* F-Ge(100) surface (2×1, 1 F on each dimer atom), etch step (*Ge)2GeF2 + Br2(g) → (*Ge)GeBrF2 + *GeBr (Br2 breaking the Ge-Ge back bond; once the site has reacted with 1 F2), lateral cell size: 1.28 nm²: RPBE//r2SCAN+rVV10 (remark: not checked against measurements) reactant adsorption energy (negative if bound) 0.47 eV, ΔE_rxn from isolated reactants to product 0.05 eV, reaction energy from separated reactants to product at the most favorable site found -0.47 eV
* clean GaAs(110) surface, reaction PH3(g) → PH2* + H* (dissociative adsorption; PH2 goes to the In atom and H to the As atom) at two bonded surface atoms (bare In and bare As), 1.35 nm² simulation cell: HSE06-D3(BJ)//r2SCAN+rVV10 (remark: not checked against measurements; the adsorbed state is at another site) adsorption energy before reaction (negative if bound) -0.95 eV
* hydroxylated α-Al2O3(0001), with 15.3 bridging OH per nm², reaction O-Si(OEt)3* + H2O → O-Si(OH)(OEt)2* + EtOH (co-reactant's ligand exchange; following O-H* + Si(OEt)4 → O-Si(OEt)3* + EtOH; the grafted Si is bonded to one O of the surface), 1.37 nm² cell: HSE06-D3(BJ)//r2SCAN+rVV10 (remark: not checked against measurements) reactant adsorption energy (negative if bound) -0.59 eV, E(separated products) − E(separated reactants) 0.08 eV, energy change on going from infinitely separated reactants to surface-bound products, before any desorb -0.47 eV, desorption energy of the gas-phase product 0.55 eV
* clean AlAs(001) in its c(4×4)-β reconstruction, reaction SiH4(g) → SiH3* + H* (dissociative adsorption) at the two atoms of one dimer (bare As and bare As), dimer at the middle position of its block, surface cell of 1.28 nm²: r2SCAN+rVV10 (remark: not checked against measurements) reactant adsorption energy (negative if bound) -0.22 eV
* amorphous HfO2 with a surface OH density of 6.7 nm⁻², reaction O-ZrCl3* + H2O → O-ZrCl2(OH)* + HCl (co-reactant's ligand exchange; following O-H* + ZrCl4 → O-ZrCl3* + HCl; the grafted Zr is bonded to one O and one OH of the surface), computational cell spanning 1.19 nm^2: RPBE//r2SCAN+rVV10 (remark: not checked against measurements; includes a rearrangement of the surface; one patch of a glass that a learned potential made) reactant adsorption energy (negative if bound) -0.39 eV
* H-terminated Si(110) (one H per surface Si atom), etch step (*Si)(*SiH)2Si• + CH2F2(g) → (*Si)(*SiH)2SiF + CH2F(g) (the dangling bond taking F from CH2F2), lateral cell size: 1.25 nm²: RPBE//r2SCAN+rVV10 (remark: not checked against measurements) reactant adsorption energy (negative if bound) 0.09 eV, E(separated products) − E(separated reactants) -0.46 eV, final-state energy relative to the separated reactants (products still adsorbed) -0.38 eV, desorption energy of the gas-phase product -0.08 eV
* Si0.5Ge0.5(100)-(2×1), with one H on each dimer atom, etch step H2O2(g) → H2O (near the surface, with no covalent bond to it) + O (on a further Si and a further Si), with the surface's Si-Si parted (the first reaction of H2O2 near the Si-Ge back bond of (*Ge)2(*GeH)SiH), near the site: one Ge that starts bonded to Si at 2.39, Si at 2.40, Si at 2.44 and Ge at 2.45 Å, 1.22 nm² cell: r2SCAN+rVV10 (remark: not checked against measurements; one random arrangement of the alloy) reactant adsorption energy (negative if bound) -0.31 eV, ΔE_rxn from isolated reactants to product -5.01 eV
* α-cristobalite SiO2(101) with 4.9 single silanols per nm², reaction O-Ga(NMe2)2* + H → O-Ga(NMe2)* + HNMe2 (ligand's removal by a hydrogen atom; following O-H* + Ga(NMe2)3 → O-Ga(NMe2)2* + HNMe2; the grafted Ga is bonded to one O and one OH of the surface), 1.63 nm² cell: RPBE//r2SCAN+rVV10 (remark: not checked against measurements) adsorption energy before reaction (negative if bound) 0.10 eV, energy of reaction between isolated reactants and isolated products -1.58 eV, reaction energy excluding product desorption (separated reactants to adsorbed products) -1.89 eV, desorption energy of the gaseous product 0.31 eV
* otherwise clean InN(10-10), reaction H2(g) + C2H5* → H* + C2H6(g) (exchange with a surface group; the molecule's H atom bonds to the surface group's C atom, and the rest of the molecule stays on the surface) at a surface In atom, a neighbouring N bears H, 1.61 nm² cell: HSE06-D3(BJ)//r2SCAN+rVV10 (remark: not checked against measurements) adsorption energy before reaction (negative if bound) -0.18 eV, energy of reaction between isolated reactants and isolated products 0.21 eV, reaction energy excluding product desorption (separated reactants to adsorbed products) -0.23 eV, desorption energy of the gaseous product 0.43 eV
* hydroxylated m-ZrO2(-111), 2.3 terminal OH, 2.3 bridging OH and 2.3 H2O nm⁻², etch step HF(g) → F (on 1 Zr) + H (on 1 O) (HF splitting its H-F bond, starting over Zr and O), lateral cell size: 1.33 nm²: HSE06-D3(BJ)//r2SCAN+rVV10 (remark: not checked against measurements) reactant adsorption energy (negative if bound) -0.77 eV, ΔE_rxn from isolated reactants to product -1.59 eV, E_product,min − E_reactants for the same dissociation, product bonding not necessarily as written -1.65 eV
* clean (100) facet of MgO, etch step SOCl2(g) → Cl (on 1 Mg) + SOCl (on 2 Mg and 1 O), with the surface's Mg-O parted (SOCl2 breaking its S-Cl bond), lateral cell size: 1.41 nm²: r2SCAN+rVV10 (remark: not checked against measurements) reactant adsorption energy (negative if bound) -0.79 eV, ΔE_rxn from isolated reactants to product -1.47 eV
* diamond(111) surface with a full monolayer of H, one per top C atom, etch step (*C)3CH + NF2(g) → (*C)3C• + NHF2(g) (NF2• taking H), lateral cell size: 0.88 nm²: HSE06-D3(BJ)//r2SCAN+rVV10 with a CCSD(T) cluster correction (remark: not checked against measurements; a state is metallic, and so sensitive to the k-mesh; its electronic state is in doubt) reactant adsorption energy (negative if bound) -0.10 eV
* clean GaN(10-10) surface, reaction GaCl3(g) → GaCl2* + Cl* (dissociative adsorption; GaCl2 goes to the Ga atom and Cl to the N atom) at two top atoms that face each other across a trough (bare Ga and bare N), 1.32 nm² simulation cell: rev-vdW-DF2//r2SCAN+rVV10 (remark: not checked against measurements) adsorption energy before reaction (negative if bound) -2.86 eV
* (0001) face of 4H-SiC with one hydrogen atom bonded to every surface silicon atom, etch step (*C)3Si• + HF(g) → (*C)3SiF + H(g) (the dangling bond taking F from HF), lateral cell size: 0.98 nm²: HSE06-D3(BJ)//r2SCAN+rVV10 with a CCSD(T) cluster correction (remark: not checked against measurements; on the hexagonally stacked one of this polytype's two terraces) reactant adsorption energy (negative if bound) -0.10 eV, E(separated products) − E(separated reactants) -0.73 eV
* clean β-Ga2O3(010) surface, etch step Cl2(g) → Cl (on 1 O) + Cl (on 2 Ga), with the surface's O-Ga formed (Cl2 breaking its Cl-Cl bond), lateral cell size: 1.37 nm²: RPBE//r2SCAN+rVV10 (remark: not checked against measurements; the surface is metastable, as it has a lower form) reactant adsorption energy (negative if bound) -0.18 eV, ΔE_rxn from isolated reactants to product -0.60 eV
* Ir(111), with a quarter layer of O in fcc hollows (2×2), reaction Ru(EtCp)2 → Ru(EtCp)* + EtCp* (dissociative adsorption), 1.02 nm² cell: r2SCAN+rVV10 (remark: not checked against measurements) adsorption energy before reaction (negative if bound) -1.70 eV, energy of reaction, from isolated reactants to product -1.43 eV, reaction energy at the most stable site found, from separated reactants to product -1.90 eV